Calculated properties

ωB97M-V//ωB97X-D3(BJ) gives the gas-phase dissociation SiH(NMe2)2 → SiH(NMe2) + NMe2 (remark: not checked against measurements) a bond dissociation energy D_0 of 2.07 eV.

B2GP-PLYP-D3(BJ)//ωB97X-D3(BJ) predicts that the gas-phase dissociation AlMe2(CH2SiMe3) → AlMe2 + CH2SiMe3 (remark: not checked against measurements) has a bond dissociation energy D_0 of 3.56 eV.

ωB97M-V//ωB97X-D3(BJ) predicts that the gas-phase dissociation Ru(allyl)I(CO)2 → Ru(allyl)(CO)2 + I (remark: not checked against measurements) has a bond dissociation energy D_0 of 2.05 eV.

r2SCAN-D4//ωB97X-D3(BJ) predicts that the gas-phase dissociation GaMe2(tBu) → GaMe2 + tBu (remark: not checked against measurements) has a bond dissociation energy D_0 of 2.42 eV.

ωB97M-V//ωB97X-D3(BJ) gives the gas-phase dissociation BMe2(OH) → BMe(OH) + CH3 (remark: not checked against measurements) a bond dissociation energy D_0 of 4.47 eV.

CCSD(T)//ωB97X-D3(BJ) predicts that cleavage of the MoO2(OH)–Cl bond in gas-phase MoO2Cl(OH) (remark: not checked against measurements; some of this molecule's thresholds have a large triples correction) has a bond dissociation energy D_0 of 4.25 eV.

CCSD(T)//ωB97X-D3(BJ) predicts that cleavage of the AlH(SiH3)–H bond in gas-phase AlH2(SiH3) (remark: not checked against measurements) has a bond dissociation energy D_0 of 3.51 eV.

ωB97M-V//ωB97X-D3(BJ) gives the gas-phase dissociation SnMe2I2 → SnMeI2 + CH3 (remark: not checked against measurements) a bond dissociation energy D_0 of 2.80 eV.